Calculated properties

Compound & Case & Method & Remark & Result \\
\hline
clean Ru(0001) & reaction RuCp2 → C10H9Ru* + H* (by C-H scission; RuCp2 = bis(cyclopentadienyl)ruthenium) at a full inhibitor layer of ethanol (bound by EtOH → C2H5O* + ½ H2; 5.7 per nm²), supercell area of 1.57 nm² & r2SCAN+rVV10 & not checked against measurements; an unconfirmed saddle; the inhibitors move aside, over an unknown barrier & activation energy Ea referenced to the adsorbed state 1.05 eV \\
bare TiN(100) & reaction C4H12NSi* → CH3* + C3H9NSi* at a full inhibitor layer of bis(dimethylamino)dimethylsilane (bound by SiMe2(NMe2)2 → SiC4H12N* + C2H6N*; 1.1 per nm²), 1.78 nm² cell & transition-state theory on rev-vdW-DF2//r2SCAN+rVV10 & r2SCAN+rVV10 missed its lab check on layers' densities and losses; with estimated vibrations & Arrhenius activation energy of the forward reaction at 250 °C 1.71 eV; log10 k_fwd (k_fwd in s⁻¹) at 250 °C -3.5; log10 of the one-way (forward) rate per site in s⁻¹ at 250 °C, with no reverse reaction -3.5 \\
amorphous HfO₂ surface bearing 6.7 OH groups per nm² & reaction Hf(NMe2)4 → HfC8H24N4(H)* (in which the surface's O-H bond parts, with what it took from the surface in brackets; Hf(NMe2)4 = tetrakis(dimethylamido)hafnium) at a full inhibitor layer of isopropanol (bound by iPrOH + OH* → C3H7O* + H2O; 5.0 per nm²), 1.19 nm² supercell, gas pressure 10 Pa & transition-state theory on optB88-vdW//r2SCAN+rVV10 & not checked against measurements; a product has no bond to the surface, and might desorb; one patch of a glass that a learned potential made; with estimated vibrations & log10(k_−1/s⁻¹) for the reverse step at 250 °C 7.9 \\
clean W(110) & reaction HfCp(NMe2)3 → C11H22HfN3* + H* (by C-H scission; HfCp(NMe2)3 = (cyclopentadienyl)tris(dimethylamido)hafnium) at a full inhibitor layer of benzenethiol (bound by PhSH → C6H5S* + ½ H2; 2.0 per nm²), less one molecule per cell,, supercell area of 1.48 nm² & r2SCAN+rVV10 & not checked against measurements & ETS relative to the separated reactants -1.73 eV; activation energy Ea referenced to the adsorbed state 0.67 eV; shift of the transition-state energy by the inhibitor, inhibited less uninhibited surface, each at its best site 1.49 eV; adsorbed-product state energy with respect to the isolated reactants -3.10 eV \\
amorphous SiO₂ surface bearing 4.1 OH groups per nm² & reaction C2F3O2* + H2O → CF3COOH + OH* at a full inhibitor layer of CF3COOH (bound by CF3COOH + OH* → C2O2F3* + H2O; 3.4 per nm²), 1.45 nm² supercell, gas pressure 10 Pa & transition-state theory on optB88-vdW//r2SCAN+rVV10 & r2SCAN+rVV10 missed its lab check on layers' densities and losses; an unconfirmed saddle; one patch of a glass that a learned potential made; the slab has a lower form; with estimated vibrations & Arrhenius activation energy of the surface reaction starting from the adsorbed state at 250 °C 0.80 eV; log10 k_fwd (k_fwd in s⁻¹, adsorbed reactant) at 250 °C 7.0; log10(k_−1/s⁻¹) for the reverse step at 250 °C 8.1; log10 of the reactive sticking probability at 250 °C -4.4 \\
β-Si3N4(0001) with 6.0 Cl and 6.0 NH per nm² & reaction N-H* + RuO4 → N-RuO3(OH)*, 1.50 nm² cell, gas at 10 Pa & transition-state theory on optB88-vdW//r2SCAN+rVV10 & r2SCAN+rVV10 missed its lab check on sticking probabilities; with estimated vibrations & log10 k_fwd (k_fwd in s⁻¹, adsorbed reactant) at 250 °C -17.1 \\
Si(100)-(2×1), with one NH2 and one H on each dimer, and every NH2 on the same side of the row & methoxo(methyl)bis(methylcyclopentadienyl)hafnium adsorbed, 1.18 nm² cell & r2SCAN+rVV10 & crowded by its periodic images & dipole moment change per cell upon adsorption (positive end outward = positive) 0.22 e Å; adsorption-energy ZPE correction 0.05 eV; harmonic adsorption entropy at 250 °C and 1 bar -222 J/(mol K) \\
clean Cu(111) & (1-ethyl-1,4-cyclohexadiene)(ethylbenzene)ruthenium adsorbed on a full inhibitor layer of aniline (bound by aniline → C6H6N* + ½ H2; 5.4 per nm²), less one molecule per cell,, 1.48 nm² supercell, gas pressure 10 Pa & transition-state theory on optB88-vdW//r2SCAN+rVV10 & not checked against measurements; with estimated vibrations & base-10 logarithm of the equilibrium fractional coverage of the intact adsorbate at 250 °C, without reactions -7.3 \\
clean Co(0001) & reaction Co(CO)3(NO) → O* + C3CoNO3*, supercell area of 0.84 nm² & r2SCAN+rVV10 & - & Bader charge on the reacting Co atom in the transition state 0.25 e; Bader charge on the reacting N atom in the transition state -0.69 e; Bader charge on the reacting O atom in the transition state -0.73 e \\
amorphous WO3 with 4.1 OH per nm² (a model of tungsten's native oxide), carrying the product of O-H* + Ru(EtCp)(NC4H4) → O-Ru(EtCp)* + pyrrole & reaction Ru(EtCp)* + H2 → RuH(EtCp)* + H* (with that H on an atom that held the fragment), 1.46 nm² cell, gas at 10 Pa & transition-state theory on rev-vdW-DF2//r2SCAN+rVV10 & not checked against measurements; includes a rearrangement of the surface; one patch of a glass that a learned potential made; the product can fall back, so it assumes a further step that takes 1 s; the reference surface relaxed to a lower form & log10 of net reaction events per site per second at 150 °C, disregarding competing reactions -17.0; log10 of net reaction events per site per second at 250 °C, disregarding competing reactions -15.7; log10 of net reaction events per site per second at 350 °C, disregarding competing reactions -14.9; log10 of net reaction events per site per second at 450 °C, disregarding competing reactions -14.2 \\
bare CoSi2(111), ending in a Si-Co-Si trilayer & MoO2Cl2 adsorbed on a full inhibitor layer of aniline (bound by aniline → C6H6N* + H*; 3.6 per nm²), 1.10 nm² cell, gas at 10 Pa & transition-state theory on optB88-vdW//r2SCAN+rVV10 & not checked against measurements; with estimated vibrations & base-10 logarithm of the equilibrium fractional coverage of the intact adsorbate at 400 °C, without reactions -7.9 \\
amorphous TiO₂ with 4.1 OH/nm² after CpRu(CO)2Et reacts as O-H* + RuCpEt(CO)2 → O-Ru(C₅H₅)(CO)₂* + C₂H₆ & reaction Ru(C5H5)(CO)2* + H2 → RuH(CO)2* + CpH, 1.46 nm² supercell, gas pressure 10 Pa & transition-state theory on rev-vdW-DF2//r2SCAN+rVV10 & not checked against measurements; one patch of a glass that a learned potential made; with estimated vibrations & log10 k_fwd (k_fwd in s⁻¹, adsorbed reactant) at 250 °C -9.0 \\
bare Mo(110) & reaction C3H4F3S* → C3H4F3* + S* at a full inhibitor layer of CF3C2H4SH (bound by CF3C2H4SH → C3H4SF3* + ½ H2; 5.9 per nm²), 1.54 nm² cell & transition-state theory on rev-vdW-DF2//r2SCAN+rVV10 & r2SCAN+rVV10 missed its lab check on layers' densities and losses; the products may lie far above their lowest places; the top and products are at different molecules of the layer; with estimated vibrations & log10(k_−1/s⁻¹) for the reverse step at 250 °C 4.9 \\
Cu2O(100) with 5.6 bridging OH per nm² (a model of copper's native oxide), carrying the product of O-H* + Ru(EtCp)(dmpd) → O-Ru(EtCp)* + Hdmpd & reaction Ru(EtCp)* + H2 → RuH* + EtCpH, supercell area of 1.43 nm² & r2SCAN+rVV10 & the precursor's own reaction is doubtful & interatomic distance across the newly formed Ru–H bond in the relaxed product 1.61 Å \\
clean Ta(110) & inhibitor layer of aniline (bound by aniline → C6H6N* + ½ H2), surface cell area 1.23 nm², 0.8 molecules nm⁻² & r2SCAN+rVV10 & - & mean d(N-Ta) of the bonds to the surface 2.20 Å; mean d(C-Ta) of the bonds to the surface 2.42 Å; mean Bader (QTAIM) charge of a molecule's largest adsorbed fragment -2.19 e; change in surface dipole moment per simulation cell from the uninhibited surface (positive when its positive end faces outward) 0.60 e Å \\
amorphous Ta₂O₅ with adsorbed O-Ru(EtCp)* (OH density 4.7 per nm²) from the reaction of Ru(EtCp)(NC4H4) with O-H* that releases pyrrole (C4H4NH) & H2 adsorbed, supercell area of 1.27 nm² & transition-state theory on HSE06-D3(BJ)//r2SCAN+rVV10 & not checked against measurements; one patch of a glass that a learned potential made; the slab has a lower form & activation energy for molecular desorption from the Arrhenius equation at 250 °C 0.28 eV; base-10 logarithm of the rate constant for desorption of the intact molecule in s⁻¹ at 150 °C 12.1; base-10 logarithm of the rate constant for desorption of the intact molecule in s⁻¹ at 250 °C 12.7 \\